Simulation summary

When Mn replacing Si at the CoSi$_2$(111)/w-AlN(000$\bar{1}$) coincidence interface (Si-terminated CoSi$_2$, N-terminated AlN) (substitutional solute on the Si sublattice at 0.8 Å from the interfacial plane, 1.10 nm² per solute, 9:13 supercell matching, rotation 13.9°, in-plane strain in AlN of 0.7% and 0.7%) is calculated with r2SCAN meta-GGA (remark: not checked against measurements; an idealized interface, with no sites tried inside the AlN), the segregation energy from a substitutional site in bulk CoSi2 (negative if bound) is -1.27 eV.
When Ti replacing Si at the coincidence-lattice interface between Si-terminated CoSi$_2$(111) and N-terminated TaN(0001) in the WC structure (areal solute density 1/0.86 nm⁻², commensurate 7:12 surface cells, θ = 10.9°, ε(TaN) = -2.2%, -2.2%) is calculated with r2SCAN meta-GGA (remark: not checked against measurements; an idealized interface, with no sites tried inside the TaN; a lower structure may exist; the clean interface may be only metastable), the segregation energy from a substitutional site in bulk CoSi2 (negative if bound) (most stable site) is -2.11 eV.
We ran DFT (PBEsol) on Cu replacing Co at the coincident-site interface formed by Si-terminated CoSi$_2$(111) and Ru(0001) (one solute atom per 0.86 nm², with Ru strained 2% and 2% to fit a 7:13 surface-cell match at 5.2° rotation) (remark: not checked against measurements; an idealized interface, with no sites tried inside the Ru) and found that its segregation energy from a substitutional site in bulk CoSi2 (negative if bound) (most stable site) is -0.27 eV.
When P substituting for Co at the coincidence interface of Si-terminated CoSi2(111) with bcc Ta(110) (one solute atom per 1.22 nm², with Ta strained 0.5% and -1.5% to fit a 5:8 surface-cell match at 24.7° rotation) is calculated with r2SCAN meta-GGA (remark: not checked against measurements; an idealized interface, with no sites tried inside the Ta), the segregation energy from a substitutional site in bulk CoSi2 (negative if bound) (most stable site) is 0.24 eV.
We ran RPBE on the Mn-on-Co substitutional defect at the Σ9 (221)/[1$\bar{1}$0] symmetric tilt GB in CoSi$_2$ (fluorite structure) (area per solute atom of 1.27 nm²) (remark: not checked against measurements; a lower, rearranged form isn't counted) and found that its segregation energy from a substitutional site in bulk CoSi2 (negative if bound) (most stable site) is -0.55 eV.